Computed values

With DFT-r2SCAN, we obtain for Na3Gd(CO3)3 (#40) an rms displacement of C along the a axis at 298 K of 0.095 Å, a b-axis RMS displacement of C at 298 K of 0.093 Å, an rms displacement of C along c at 298 K of 0.093 Å, an rms displacement of O along the a axis at 298 K of 0.121 Å, a b-axis RMS displacement of O at 298 K of 0.108 Å and an rms displacement of O along c at 298 K of 0.121 Å.
With DFT-r2SCAN, we obtain for FeAl2Si2 (#12) a mean Bader atomic volume of iron of 19.6 Å3, a mean Bader atomic volume of aluminum of 7.0 Å3 and a mean Bader atomic volume of silicon of 18.1 Å3.
With HSE06 + spin-orbit coupling, we obtain for BiGaS3 (Ama2) an intrinsic Seebeck coefficient along the a axis at 900 K of -52 μV/K, a Sb (undoped, 900 K) of -837 μV/K and an undoped c-axis Seebeck coefficient at 900 K of -361 μV/K.
Calculations on hole carriers in Sb3O4F (#14) with HSE06 + spin-orbit coupling yield a S (300 K, doping 1e+18 cm⁻³) of 554 μV/K, a S (300 K, doping 1e+19 cm⁻³) of 357 μV/K, a S (300 K, doping 1e+20 cm⁻³) of 172 μV/K and a S (300 K, doping 1e+21 cm⁻³) of 35 μV/K.
With DFT-r2SCAN, we obtain for Tl2IrF6 (#164) an EFG Vzz (Ir) of 43.6 ×10²¹ V/m², an asymmetry parameter of the electric field gradient at Ir of 0.00, an unsigned quadrupole coupling constant (QCC) of Ir of 860 MHz and a highest nuclear quadrupole resonance frequency of iridium of 430 MHz.
Calculations on Co3TeO8 (#12) with r2SCAN+U+rVV10 yield a 46 component of the elastic stiffness tensor in Voigt notation of 4.7 GPa.
Calculations on the rhombohedral Ga2O3(0001)/rhombohedral AlF3(10-11) heterointerface with r2SCAN+rVV10 with HSE06 band edges yield a valence band lineup (Ga2O3 measured from AlF3) of 2.49 eV and a conduction band lineup (Ga2O3 measured from AlF3) of -3.62 eV.
With r2SCAN + spin-orbit coupling, we obtain for ScCrFe (#12) an orbital magnetic moment of scandium with spins along [0.65 0 1] of -0.001 μ_B, an orbital magnetic moment of iron with spins along [0.65 0 1] of 0.049 μ_B, an orbital moment μL of Sc for b-axis magnetisation of -0.007 μ_B and an orbital moment μL of Fe for b-axis magnetisation of 0.043 μ_B.
Calculations on YIrSn3 (I4mm) with DFT-r2SCAN yield an EFG Vzz (Ir) of -9.19 ×10²¹ V/m², an asymmetry parameter of the electric field gradient at Ir of 0.00, an unsigned quadrupole coupling constant (QCC) of Ir of 181 MHz and a highest nuclear quadrupole resonance frequency of iridium of 90.7 MHz.
With r2SCAN + spin-orbit coupling, we obtain for Ni2Pt8Au (#12) an orbital moment μL of Ni for b-axis magnetisation of 0.003 μ_B, an orbital moment μL of Au for b-axis magnetisation of 0.003 μ_B, an orbital magnetic moment of nickel with spins along [0.01 0 1] of 0.014 μ_B and an orbital magnetic moment of gold with spins along [0.01 0 1] of 0.006 μ_B.
Calculations on CoRhAs (Pnma) with DFT-r2SCAN yield a minimum principal-axis bare plasma energy ħω_p,min of 2.61 eV, a lowest plasmon energy of 22.83 eV and a width of the photon-energy range with hyperbolic dispersion of 0.00 eV.
With HSE06 + spin-orbit coupling, we obtain for Be2Sn2AsP3 (C2) a ratio of electrical conductivity to relaxation time at 900 K without doping of 0.00097 ×10¹⁸ per Ω m s.
With DFT-r2SCAN, we obtain for Sr2PtAl7 (#115) a rigidity modulus of 23.5 GPa, a Young's modulus E of 63.3 GPa and a universal elastic anisotropy index of 1.2.
With DFT-r2SCAN, we obtain for Au-197 Mossbauer data on NiCu2Au2 (#12) a QS(Au) of -0.26 mm/s, an EFG Vzz (Au) of -2.41 ×10²¹ V/m² and an asymmetry parameter of the electric field gradient at Au of 0.27.
Calculations on a Si monovacancy in 9R perovskite barium metasilicate (6c (0, 0, 0.38)) with DFT-HSE06 (remark: further charges may be stable) yield a transition level ε(-2/0) measured from the VBM of 0.76 eV, a transition level ε(-4/-2) measured from the VBM of 1.43 eV and a transition level ε(-4/-2) measured down from the CBM of 3.88 eV.
Calculations on NiIrSbO6 (#102) with DFT-r2SCAN yield a critical temperature for antiferromagnetic order of 187 K, a T_ord (mean field) of 251 K, a Weiss temperature of 28 K, a total magnon bandwidth W_mag of 113 meV and a max. magnon speed of 17 km/s.